## α-Al2O3 (R-3c), interstitial Pt, charge +1, spin 1/2, about C1 symmetry, nucleus: O with 3 Al at 1.86 to 1.94 Å and 1 Pt at 2.02 Å, 2.02 Å from the atom with the most spin
hybrid DFT (HSE06) results
¹⁷O A-tensor eigenvalue of smallest magnitude: -24.2 MHz
intermediate-magnitude principal value of the ¹⁷O hyperfine tensor: -24.4 MHz
principal component of A(¹⁷O) with the largest absolute value: -73.6 MHz
core spin-polarisation contribution to A_iso(¹⁷O): 12.6 MHz

## HfZrO4 (HZO) (Pc), pair made of a H interstitial defect and Y replacing Hf, polar orthorhombic phase, Hf and Zr in alternate (001) planes, charge +1, spin 1/2, about C1 symmetry, nucleus: O with 2 Zr at 2.11 to 2.16 Å, 1 O at 2.34 Å and 1 Y at 2.38 Å, with the most spin
hybrid DFT (HSE06) results
¹⁷O A-tensor eigenvalue of smallest magnitude: 42.9 MHz
intermediate-magnitude principal value of the ¹⁷O hyperfine tensor: 44.3 MHz
principal component of A(¹⁷O) with the largest absolute value: -242 MHz
core spin-polarisation contribution to A_iso(¹⁷O): 81.8 MHz

## monoclinic ZrO2 (P21/c), Ir on Zr's site, charge +3, spin 2, about C1 symmetry, nucleus: O with 1 Ir at 1.88 Å and 2 Zr at 2.26 to 2.48 Å, 1.88 Å from the atom with the most spin
hybrid DFT (HSE06) results
¹⁷O A-tensor eigenvalue of smallest magnitude: 7.90 MHz
intermediate-magnitude principal value of the ¹⁷O hyperfine tensor: -12.6 MHz
principal component of A(¹⁷O) with the largest absolute value: -22.4 MHz
core spin-polarisation contribution to A_iso(¹⁷O): 13.7 MHz

## wurtzite zinc oxide, pair made of N replacing O and Ga replacing Zn, charge +1, spin 1/2, about Cs symmetry, nucleus: O with 4 Zn at 1.93 to 2.00 Å, 3.31 Å from the atom with the most spin, mean of 2 alike
hybrid DFT (HSE06) results
¹⁷O A-tensor eigenvalue of smallest magnitude: 2.27 MHz
intermediate-magnitude principal value of the ¹⁷O hyperfine tensor: 2.47 MHz
principal component of A(¹⁷O) with the largest absolute value: -8.89 MHz
core spin-polarisation contribution to A_iso(¹⁷O): 2.97 MHz

## cubic Y2O3 (Ia-3), Hf on Y's site next to a vacancy of O, charge 0, spin 1/2, on the Y site with 6 O at a mean 2.28 Å, about C1 symmetry, nucleus: O with 4 Y at 2.23 to 2.29 Å, 4.51 Å from the atom with the most spin
hybrid DFT (HSE06) results
¹⁷O A-tensor eigenvalue of smallest magnitude: -6.76 MHz
intermediate-magnitude principal value of the ¹⁷O hyperfine tensor: -6.88 MHz
principal component of A(¹⁷O) with the largest absolute value: -11.5 MHz
core spin-polarisation contribution to A_iso(¹⁷O): 0.91 MHz

## HfO2 (Pca21), Mg on Hf's site, charge -1, spin 1/2, about C1 symmetry, nucleus: O with 3 Hf at 2.02 to 2.21 Å, 2.6 Å from the atom with the most spin
hybrid DFT (HSE06) results
remark: this charge is never the stable one; the electron may be partly the host's own
¹⁷O A-tensor eigenvalue of smallest magnitude: -0.95 MHz
intermediate-magnitude principal value of the ¹⁷O hyperfine tensor: -1.14 MHz
principal component of A(¹⁷O) with the largest absolute value: -35.8 MHz
core spin-polarisation contribution to A_iso(¹⁷O): 9.65 MHz

## anatase titanium dioxide, Ni replacing Ti, charge -1, spin 1/2, about D2d symmetry, nucleus: O with 2 Ti at 1.86 to 1.93 Å and 1 Ni at 1.98 Å, 1.98 Å from the atom with the most spin, mean of 4 alike
hybrid DFT (HSE06) results
¹⁷O A-tensor eigenvalue of smallest magnitude: -36.5 MHz
intermediate-magnitude principal value of the ¹⁷O hyperfine tensor: -37.3 MHz
principal component of A(¹⁷O) with the largest absolute value: -53.0 MHz
core spin-polarisation contribution to A_iso(¹⁷O): 3.20 MHz

## Si2N2O (disilicon dinitride oxide) (Cmc2_1), pair made of B replacing Si and Al replacing Si, charge +1, spin 3/2, about C1 symmetry, nucleus: O with 2 Si at 1.60 to 1.64 Å, 4.62 Å from the atom with the most spin
hybrid DFT (HSE06) results
¹⁷O A-tensor eigenvalue of smallest magnitude: -2.08 MHz
intermediate-magnitude principal value of the ¹⁷O hyperfine tensor: -2.13 MHz
principal component of A(¹⁷O) with the largest absolute value: -7.49 MHz
core spin-polarisation contribution to A_iso(¹⁷O): 1.35 MHz

## rock salt magnesium oxide, pair made of a Mg vacancy and Ga replacing Mg, charge 0, spin 1/2, about Cs symmetry, nucleus: O with 6 Mg at 2.08 to 2.14 Å, 2.94 Å from the atom with the most spin, mean of 2 alike
hybrid DFT (HSE06) results
remark: HSE06, which gave the structure, may spread the hole too far
¹⁷O A-tensor eigenvalue of smallest magnitude: 2.73 MHz
intermediate-magnitude principal value of the ¹⁷O hyperfine tensor: 2.76 MHz
principal component of A(¹⁷O) with the largest absolute value: -11.9 MHz
core spin-polarisation contribution to A_iso(¹⁷O): 3.90 MHz

## quartz (silica) (P3_221), pair made of Sn replacing Si and Al replacing Si, charge 0, spin 1/2, about C1 symmetry, nucleus: O with 1 Si at 1.59 Å and 1 Al at 1.69 Å, 2.67 Å from the atom with the most spin
hybrid DFT (HSE06) results
remark: HSE06, which gave the structure, may spread the hole too far
¹⁷O A-tensor eigenvalue of smallest magnitude: 5.73 MHz
intermediate-magnitude principal value of the ¹⁷O hyperfine tensor: 6.09 MHz
principal component of A(¹⁷O) with the largest absolute value: -17.4 MHz
core spin-polarisation contribution to A_iso(¹⁷O): 6.37 MHz

## cubic diamond (carbon), pair made of substitutional O and substitutional O, charge -1, spin 1/2, about Cs symmetry, nucleus: O with 2 C at 1.38 Å, part of the defect, 2.04 Å from the atom with the most spin
hybrid DFT (HSE06) results
¹⁷O A-tensor eigenvalue of smallest magnitude: -146 MHz
intermediate-magnitude principal value of the ¹⁷O hyperfine tensor: -147 MHz
principal component of A(¹⁷O) with the largest absolute value: -195 MHz
core spin-polarisation contribution to A_iso(¹⁷O): 10.7 MHz

## A-lanthanum oxide, pair made of a native O interstitial and Zr replacing La, charge +2, spin 1/2, about C1 symmetry, nucleus: O with 4 La at 2.37 to 2.40 Å, 2.76 Å from the atom with the most spin
hybrid DFT (HSE06) results
¹⁷O A-tensor eigenvalue of smallest magnitude: 0.26 MHz
intermediate-magnitude principal value of the ¹⁷O hyperfine tensor: 0.34 MHz
principal component of A(¹⁷O) with the largest absolute value: -18.0 MHz
core spin-polarisation contribution to A_iso(¹⁷O): 5.13 MHz

## beta-gallium oxide, pair made of an O vacancy and Zn replacing Ga, charge 0, spin 1/2, on the O site with 3 Ga at a mean 1.91 Å and the Ga site with 6 O at a mean 2.00 Å, about C1 symmetry, nucleus: O with 3 Ga at 1.84 to 1.95 Å, 1.84 Å from the atom with the most spin
hybrid DFT (HSE06) results
remark: this charge is never the stable one
¹⁷O A-tensor eigenvalue of smallest magnitude: -37.6 MHz
intermediate-magnitude principal value of the ¹⁷O hyperfine tensor: -38.2 MHz
principal component of A(¹⁷O) with the largest absolute value: -67.1 MHz
core spin-polarisation contribution to A_iso(¹⁷O): 7.16 MHz

## argutite (germanium dioxide), Ni replacing Ge, charge -1, spin 1/2, about D2h symmetry, nucleus: O with 3 Ge at 1.86 to 1.89 Å, 4.38 Å from the atom with the most spin, mean of 2 alike
hybrid DFT (HSE06) results
¹⁷O A-tensor eigenvalue of smallest magnitude: -8.02 MHz
intermediate-magnitude principal value of the ¹⁷O hyperfine tensor: -8.06 MHz
principal component of A(¹⁷O) with the largest absolute value: -11.4 MHz
core spin-polarisation contribution to A_iso(¹⁷O): 0.63 MHz

## hafnon (hafnium silicate), pair made of a Si antisite on the Hf site and F replacing O, charge +2, spin 1/2, about C1 symmetry, nucleus: O with 2 Si at 1.71 to 1.77 Å and 1 Hf at 2.56 Å, 2.64 Å from the atom with the most spin
hybrid DFT (HSE06) results
¹⁷O A-tensor eigenvalue of smallest magnitude: -5.96 MHz
intermediate-magnitude principal value of the ¹⁷O hyperfine tensor: -6.06 MHz
principal component of A(¹⁷O) with the largest absolute value: -19.9 MHz
core spin-polarisation contribution to A_iso(¹⁷O): 3.50 MHz